Simulation summary

According to r²SCAN+rVV10, the reaction Mo(NtBu)2(NMe2)* + H2 → MoH(NtBu)2* + HNMe2 on amorphous HfO2 with 6.7 OH per nm², carrying the product of O-H* + Mo(NtBu)2(NMe2)2 → O-Mo(NtBu)2(NMe2)* + HNMe2 (2.39 nm² cell) (remark: one patch of a glass that a learned potential made) has a qB(reacting Mo, TS) from Bader charge analysis of 2.26 e and a qB(reacting N, TS) from Bader charge analysis of -1.16 e.
At the transition-state theory on rev-vdW-DF2//r²SCAN+rVV10 level, the reaction C4H4N* + H2 → pyrrole + H* at a full inhibitor layer of pyrrole (bound by pyrrole → C4H4N* + ½ H2; 3.9 per nm²) on pristine (100) surface of TiN (1.78 nm² slab cell, gas phase at 10 Pa) (remark: r2SCAN+rVV10 missed its lab check on layers' densities and losses; a lower path may exist) shows a log10 of the rate constant of the reverse reaction in s⁻¹ at 250 °C of 8.5 and a log10 of the reactive sticking coefficient at 250 °C of -11.1.
At the rev-vdW-DF2//r²SCAN+rVV10 level, the reaction Hf(MeCp)2Me2 → Hf(MeCp)Me2* + MeCp* (Hf(MeCp)2Me2 = dimethylbis(methylcyclopentadienyl)hafnium) on clean (110) facet of Mo (slab cell with a surface area of 1.12 nm²) (remark: r2SCAN+rVV10 missed its lab check on barriers; a higher saddle may lie on the way; crowded by its periodic images; the adsorbed molecule has a nearly broken bond; the saddle covers only part of the step; the saddle may be that of another motion) shows a surface reaction barrier starting from the adsorbed state of 0.06 eV.
According to r²SCAN+rVV10, the reaction O-H* + Ru(EtCp)2 → O-Ru(EtCp)* + EtCpH (Ru(EtCp)2 = bis(ethylcyclopentadienyl)ruthenium) at a full inhibitor layer of butylphosphonic acid (bound by BuPO3H2 → PC4H10O3* + H*; 2.8 per nm²) on wz-CoO(0001) with 5.7 bridging OH nm⁻², as a model of the native oxide on cobalt (slab cell with a surface area of 1.40 nm²) (remark: an unconfirmed saddle) has a length of the reacting H–C bond in the transition-state structure of 1.51 Å, a length of the reacting Ru–O bond in the transition-state structure of 2.18 Å, a length of the reacting O–H bond in the transition-state structure of 1.17 Å, a rTS(Ru–C), shortest of 5 reacting contacts of 2.31 Å and a largest of 5 reacting Ru–C interatomic distances at the saddle point of 3.61 Å.
At the r²SCAN+rVV10 level, the reaction HfCl4 → HfCl3* + Cl* (opening one of the surface's Si-O bonds) on OCH3-functionalized α-cristobalite SiO2(101) (4.9 groups nm⁻²) (slab cell with a surface area of 1.63 nm²) shows a dTS(Hf–O) of the bond formed in the reaction of 2.05 Å, a dTS(Cl–Si) of the bond formed in the reaction of 2.07 Å, a Hf–Cl separation at the saddle point for the bond that breaks of 4.25 Å, an O–Si separation at the saddle point for the bond that breaks of 2.29 Å and a minimum possible magnitude of the transition state's imaginary frequency of 128 cm-1.
According to transition-state theory on ωB97M-V//r²SCAN+rVV10, the reaction Hf(NMe2)4 → Hf(NMe2)3* + NMe2* (Hf(NMe2)4 = tetrakis(dimethylamido)hafnium) on hydroxylated hexagonal La2O3(0001) (10.0 OH/nm²) (1.20 nm² slab cell, gas phase at 10 Pa) (remark: r2SCAN+rVV10 missed its lab check on sticking probabilities; a lower path may exist; includes a rearrangement of the surface; the slab has a lower form; the surface has many forms, and lower ones may exist; with estimated vibrations) has a log10[k(250 °C)/s⁻¹] for the adsorbed precursor state reacting of -0.7.
According to r²SCAN+rVV10, the reaction N-H* + MoCl5 → N-MoCl4* + HCl at a full inhibitor layer of phenol (bound by phenol → C6H5O* + H*; 1.7 per nm²) on a-Si3N4 with 4.3 NH2/nm² and 4.3 NH/nm² (slab cell with a surface area of 1.16 nm²) (remark: not checked against measurements; its edge-sharing tetrahedra may be unusually reactive; one patch of a glass that a learned potential made; the slab has a lower form) has a transition-state energy referenced to the reactants at infinite separation of -0.56 eV, a surface reaction barrier starting from the adsorbed state of 1.02 eV, a ΔE‡ shift of the TS level by the inhibitor (inhibited − uninhibited, best site on each) of 0.44 eV, a ΔE, separated reactants → adsorbed products of -1.02 eV and a reaction energy including product desorption, relative to the separated reactants of -0.55 eV.
According to transition-state theory on optB88-vdW//r²SCAN+rVV10, the reaction MoCl5 → MoCl4* + Cl* at a full inhibitor layer of bis(dimethylamino)dimethylsilane (bound by SiMe2(NMe2)2 + H* → SiC4H12N* + C2H7N; 2.0 per nm²), less one molecule per cell, on amorphous MoO3 with 4.1 OH per nm² (a model of molybdenum's native oxide) (1.46 nm² cell, gas at 10 Pa) (remark: not checked against measurements; one patch of a glass that a learned potential made; the reference layer relaxed to a lower form; the top may be a constrained point on the way into the layer; with estimated vibrations) has a log10[k(400 °C)/s⁻¹] for the adsorbed precursor state reacting of 6.6.